Crystal	Symmetry	Case	Theory	Remark	Result
BN3Sc2	#12	-	WC	-	near-Fermi-level density of states (DOS, window half-width ≈ 0.4 eV) 0.137 states/eV per atom
Ga3InP2Sb2	#115	-	LAK	-	heat of formation -0.35 eV/atom
Sr2BiSbO6	R-3	-	hybrid DFT (HSE06)	without LO-TO splitting	highest optical phonon frequency at Γ 700 cm⁻¹
wurtzite zinc sulfide	-	[1-100]–[0001] shear strain: +4.5%	HISS	-	lowest optical phonon frequency at Γ (imaginary shown as negative) 75.85 cm⁻¹
Hf4SeTe3	#5	-	DFT (PBEsol)	-	bulk modulus 119 GPa
Cl6InKRb2	#148	-	DFT (r2SCAN)	without LO-TO splitting	highest optical phonon frequency at Γ 280 cm⁻¹
MoNb2Zn	#123	-	DFT (PBEsol)	-	near-Fermi-level density of states (DOS, window half-width ≈ 0.2 eV) 0.510 states/eV per atom
Al2AsGaIn2P4	#44	-	DFT (r2SCAN)	-	low-frequency dielectric constant 11.5
AlGaInSb4Y	#6	-	DFT (PBEsol)	-	heat of formation -0.15 eV/atom
Cd3Mg2S4Se	#44	(001) biaxial strain, ε_∥ = +1.5%, ε_⊥ = 0	r2SCAN-L	-	calculated VBM–CBM gap 1.83 eV
MoVW2	#216	-	rSCAN	-	volume 15.2 Å³ per atom
AlBiO3	#12	(001) biaxial strain, ε_∥ = +2%, ε_⊥ = 0	DFT (r2SCAN)	-	ΔE vs. the undeformed cell 7.828 meV per atom; average in-plane normal stress (+ tensile, − compressive) 4.880 GPa
Nb2NiSi2	#127	-	DFT (r2SCAN)	-	heat of formation -0.56 eV/atom
Rb2SiF2Cl4	C2/m	-	DFT (r2SCAN)	-	electron band mass 0.62 m0
Ag2Al2MgSr	#12	-	hybrid DFT (HSE06)	-	near-Fermi-level density of states (DOS, window half-width ≈ 0.4 eV) 0.338 states/eV per atom
Ge4MoNi2Si4W	#21	same cell size and shape as Ti2MoWGe4Si4	LAK	-	near-Fermi-level density of states (DOS, window half-width ≈ 0.4 eV) 0.617 states/eV per atom